amorphous SiO2 with a surface OH density of 4.1 nm⁻², reaction O-H* + O-Zr(NEt2)3* → (O)2Zr(NEt2)2* + HNEt2 (later ligand exchange; following O-H* + Zr(NEt2)4 → O-Zr(NEt2)3* + HNEt2; the grafted Zr is bonded to one O of the surface), slab area 1.45 nm² per cell by rev-vdW-DF2//r2SCAN+rVV10 (remark: not checked against measurements; may be largely strain; one patch of a glass that a learned potential made) => reaction energy (to the separated products) -0.10 eV, reaction energy (to the adsorbed products, before desorption) -0.55 eV, desorption energy of the gaseous product 0.44 eV
dissociation of adsorbed N2H4 into 2 NH2* on Ir(211) precovered with 1.6 EtCp nm⁻², cell cross-section 1.82 nm^2 by RPBE//rev-vdW-DF2 (remark: not checked against measurements) => reaction energy (each species adsorbed separately) -2.50 eV